Calculated properties

We ran r2SCAN+rVV10 on vacancy-compensated Ca-doped HfO₂ in the antipolar Pbca structure, 6.25% Ca on cation sites, 3.12% V_O on O sites (lattice-matched to the polar phase's (001) plane under 0% biaxial strain, own minimum-energy orientation, cation disorder from a single Hf₃₀Ca₂O₆₂ SQS) and found that its Bader charge of Ca (average) is 1.59 e, its Bader charge of Hf (average) is 2.72 e and its Bader charge of O (average) is -1.37 e.